Simulation summary

At the SevenNet-l3i5 (machine-learned potential) level, HfVSe4 [Pc] (+1.5% biaxial strain in the (001) plane) shows an energy difference ΔE with respect to the unstrained lattice of 2.789 meV atom⁻¹ and an average in-plane stress (tensile positive) of 1.319 GPa.

At the PET-OMAD-S (machine-learned potential) level, InGa2SbBi2 [P3m1] (+1.5% biaxial strain in the (0001) plane, other dimensions held) shows an energy difference ΔE with respect to the unstrained lattice of 4.209 meV atom⁻¹ and an average in-plane stress (tensile positive) of 1.344 GPa.

According to MACE-MPA-0 (machine-learned potential), Ni₂GaBi [Pmn2₁, #31] (+1.6% biaxial strain in the (001) plane) has an energy difference ΔE with respect to the unstrained lattice of 2.310 meV atom⁻¹ and an average in-plane stress (tensile positive) of 1.462 GPa.

According to PET-OMat-S (machine-learned potential), zinc-blende GaSb [F-43m] (+1.6% uniaxial strain along [001], other dimensions held) has an energy difference ΔE with respect to the unstrained lattice of 1.781 meV atom⁻¹ and a stress along the uniaxial loading direction (positive for tension) of 1.141 GPa.

At the PET-OMAD-S+D3(BJ) (machine-learned potential) level, zincblende ZnS (+1% biaxial strain in the (111) plane) shows an energy difference ΔE with respect to the unstrained lattice of 1.888 meV atom⁻¹ and an average in-plane stress (tensile positive) of 1.583 GPa.

At the PET-OMat-S (machine-learned potential) level, Li₁₆TaNbP₈O [R3, #146] (+1% biaxial strain in the (0001) plane) shows an energy difference ΔE with respect to the unstrained lattice of 0.798 meV atom⁻¹ and an average in-plane stress (tensile positive) of 0.783 GPa.

According to PBEsol, InGa₅P₃As₃ [Pm, #6] (+3% uniaxial strain along [001], other dimensions held) has an energy difference ΔE with respect to the unstrained lattice of 8.261 meV atom⁻¹ and a stress along the uniaxial loading direction (positive for tension) of 3.973 GPa.

At the PET-OMAD-S+D3(BJ) (machine-learned potential) level, MgZn₄S₅ [R3m, #160] (+2% biaxial strain in the (0001) plane) shows an energy difference ΔE with respect to the unstrained lattice of 6.812 meV atom⁻¹ and an average in-plane stress (tensile positive) of 2.772 GPa.